| formula | space group | case | method | remark | Hf-177 isotropic HFCC [MHz] | ¹⁷⁷Hf dipolar HFC A_dip (A∥ = A_iso + 2A_dip) [MHz] |
|---|---|---|---|---|---|---|
| baddeleyite-type HfO₂ | - | La_{Hf}-W_{Hf} pair, charge -1, spin 1, about C1 symmetry, nucleus: Hf with 7 O at 2.04 to 2.24 Å, 3.49 Å from the atom with the most spin | PBEsol on HSE06 geometries | hardly checked against measurements for such a metal; the isotropic part lacks core polarization | 4.79 | 0.21 |
| ZrHfO₄ | Pc | W_{Hf}-Hᵢ pair, polar orthorhombic phase, Hf and Zr in alternate (001) planes, charge -2, spin 1/2, about C1 symmetry, nucleus: Hf with 7 O at 2.03 to 2.31 Å, 3.83 Å from the atom with the most spin | DD-PBE0 on HSE06 geometries | hardly checked against measurements for such a metal; the isotropic part lacks core polarization | 2.86 | 0.13 |